Calculated properties

crystal; system; theory; remark; dissolution energy per atom from gaseous triplet O2 at the most stable site [eV]
additional O atom in a-NbN; one model cell, minimum-energy site, neighbouring Nb atoms at 2.09, 2.17, 2.19, 2.26 and 2.35 Å, no ZPE; PBEsol on rescaled r²SCAN geometries; "not checked against measurements; a cell of the glass isn't fully settled; a learned potential made the glass"; -4.03